Within GGA-PBE, Ba3TaZr2O9 [P4/mmm] is found to have a ΔE<sub>f</sub> of -3.14 eV/atom.

Within GGA-PBE, gahnite (zinc aluminate) is found to have a ΔE<sub>f</sub> of -2.63 eV/atom. When it is measured, the formation enthalpy is -2067 kJ/mol (cubic).

Within PET-MAD-S 1.6 (machine-learned potential), NbSSe [P3m1] (remark: doubtful: it includes the strain energy of another functional's geometry) is found to have a ΔE<sub>f</sub> of -1.09 eV/atom.

Within GGA-PBE, a 2D slab of MoReSe<sub>4</sub> is found to have a ΔE<sub>f</sub> of -0.40 eV/atom.

HfMo2Si2 [I4/mmm] was studied in PET-OMat-S (machine-learned potential), where its ΔE<sub>f</sub> equals -0.32 eV/atom.

Within rev-vdW-DF2, Sn<sub>6</sub>O [P-31m, #162] is found to have a ΔE<sub>f</sub> of -0.19 eV/atom.

Within r2SCAN+rVV10, LaLuTa2O8 [C2] (remark: doubtful: it includes the strain energy of another functional's geometry) is found to have a ΔE<sub>f</sub> of -3.59 eV/atom.

Within PET-OMat-S (machine-learned potential), Pb<sub>3</sub>CdTe<sub>4</sub> [I4/mmm, #139] is found to have a ΔE<sub>f</sub> of -0.36 eV/atom.

Within revPBE, Pd2Ge [P63/mmc] is found to have a ΔE<sub>f</sub> of -0.38 eV/atom.

Within r²SCAN, Lu<sub>2</sub>Sc<sub>2</sub>InGa<sub>2</sub>N<sub>7</sub> [Imm2, #44] is found to have a ΔE<sub>f</sub> of -1.19 eV/atom.

Mg2Zn3O5 [R3m] was studied in GGA-PBEsol, where its ΔE<sub>f</sub> equals -1.93 eV/atom.

Mg<sub>3</sub>NiSi<sub>2</sub>O<sub>8</sub> [Pmc2<sub>1</sub>, #26] was studied in PBE+U, where its ΔE<sub>f</sub> equals -2.95 eV/atom.

Within revTPSS, Sc<sub>2</sub>RuFeO<sub>6</sub> [R3, #146] (remark: doubtful: it includes the strain energy of another functional's geometry) is found to have a ΔE<sub>f</sub> of -2.22 eV/atom.

Mg<sub>2</sub>GaVP<sub>4</sub> [I-4, #82] was studied in r²SCAN, where its ΔE<sub>f</sub> equals -0.44 eV/atom.

TaW2Fe9 [R-3m] was studied in GGA-PBE, where its ΔE<sub>f</sub> equals 0.04 eV/atom.

Within PET-OMat-S (machine-learned potential), NbMoSe<sub>3</sub>Te [P3m1, #156] (remark: doubtful: it includes the strain energy of another functional's geometry) is found to have a ΔE<sub>f</sub> of -0.61 eV/atom.

Within GGA-PBE, Bi2OTe2 [P4/nmm] is found to have a ΔE<sub>f</sub> of -0.48 eV/atom.

LiCuF<sub>2</sub> [P4/mmm, #123] was studied in GGA-PBE, where its ΔE<sub>f</sub> equals -1.78 eV/atom.

Within GGA-PBEsol, HfSc<sub>3</sub>N<sub>4</sub> [Pm-3m, #221] is found to have a ΔE<sub>f</sub> of -2.10 eV/atom.

Al3As2Sb [C222] was studied in LAK, where its ΔE<sub>f</sub> equals -0.44 eV/atom.

Within GGA-PBE, Au<sub>3</sub>NiSn<sub>4</sub> [P2/m, #10] is found to have a ΔE<sub>f</sub> of -0.19 eV/atom.

CrCuSeTe [P3m1, #156] was studied in GGA-PBEsol, where its ΔE<sub>f</sub> equals -0.13 eV/atom.

RuNi<sub>5</sub>Cu [P-6m2, #187] was studied in SevenNet-l3i5 (machine-learned potential), where its ΔE<sub>f</sub> equals 0.07 eV/atom.

B2 NiMn was studied in RPBE (remark: doubtful: it includes the strain energy of another functional's geometry), where its ΔE<sub>f</sub> equals -0.11 eV/atom.